Computed values

## a-In–Ga–Zn–O with cation ratio In:Ga:Zn = 3:2:1, In atom (neighbours O at 2.11, 2.14, 2.18, 2.20, 2.29 and 2.36 Å; nearest metal Ga at 2.96 Å), pristine, quenched model 5
LAK ΔSCF on r²SCAN geometries results
remark: not checked against measurements; a learned potential made the glass
In 3d core-level binding energy shift relative to the In average in the defect-free film: 0.09 eV